Nb$_2$O$_3$ in R$\bar{3}$, No. 148 | r2SCAN shifted to the HSE06 gap | long-wavelength refractive index: 4.14 | electronic part of the relative permittivity (ε$_{el}$): 17.1 | real refractive index (589 nm): 3.23 | static electronic birefringence: 1.366 | birefringence at 589 nm: 0.030 | direct-transition absorption onset at α = 1 × 10⁴ cm⁻¹: 0.62 eV